First-principles data

Task: estimate the r2SCAN result for Ba$_2$Sr$_6$Mg (P$\bar{6}$m2).
Answer: spin polarization of the current 7 %

Task: estimate the r2SCAN result for VNi3Zn2 (P4/mmm).
Answer: modulus of the zinc nuclear quadrupole coupling e²Qq/h 4.02 MHz and highest pure quadrupole resonance frequency of zinc 1.21 MHz

Task: estimate the r²SCAN+rVV10 result for GaI (I4/mmm).
Answer: hole eff. mass (ab plane) 0.30 m0 and hole effective mass along the c axis 0.65 m0

Q: What does r²SCAN+rVV10 give for Cu$_2$HgSiTe$_3$S (Cm)?
A: The m$_e$* is 0.18 m0.

Task: estimate the r2SCAN result for BaSr(SO3)2 (C2/c).
Answer: average net Bader charge per Ba atom 1.70 e, average net Bader charge per Sr atom 1.69 e, average net Bader charge per S atom 2.58 e and average net Bader charge per O atom -1.42 e

Q: What does HSE06 give for BaReN$_3$ (C2/c)?
A: The calculated minimum vertical gap between the valence and conduction bands is 2.92 eV, the calculated electronic band gap E$_g$ with SOC included is 2.74 eV and the calculated smallest same-k valence-to-conduction gap with SOC is 2.87 eV.

Q: What does r2SCAN give for CrAu$_3$ (I4/mmm) (remark: metallic, and in good metals electrons carry most of the heat)?
A: The Pugh ratio (K/G) is 3.36, the longitudinal speed of sound is 3.55 km/s, the transverse wave speed c$_T$ is 1.64 km/s, the mean acoustic wave velocity is 1.84 km/s, the Debye characteristic temperature is 214 K and the κ$_L$,min is 0.57 W/mK.

Q: What does r2SCAN give for Zr$_2$Rh$_3$Zn$_2$ (C2/m)?
A: The elastic tensor component C$_{11}$ is 251 GPa, the elastic tensor component C$_{12}$ is 127 GPa, the elastic tensor component C$_{13}$ is 105 GPa, the elastic tensor component C$_{22}$ is 262 GPa, the elastic tensor component C$_{23}$ is 79.4 GPa and the elastic tensor component C$_{33}$ is 229 GPa.

Task: estimate the r2SCAN result for TiNbAs (Pmmn).
Answer: real part of the dielectric constant at a wavelength of 633 nm 2.3 and imaginary permittivity ε″ at 633 nm 25

Q: What does r²SCAN+U give for Na2PbNpI8 (P2/m)?
A: The total magnetic moment per atom is 0.00 μ_B/atom.

Q: What does r2SCAN give for V$_4$Ru$_5$Zn (P4/mmm)?
A: The 3d-projected local density of states at the Fermi level per eV per vanadium atom is 1.19, the 4d-projected local density of states at the Fermi level per eV per ruthenium atom is 0.43 and the 3d-projected local density of states at the Fermi level per eV per zinc atom is 0.011.

Task: estimate the r2SCAN result for CoTi$_2$Te$_4$ (C2/m).
Answer: absolute local spin moment on Co including SOC 1.65 μ_B, absolute local spin moment on Ti including SOC 0.67 μ_B and total m$_s$ (with SOC) 3.03 μB per formula unit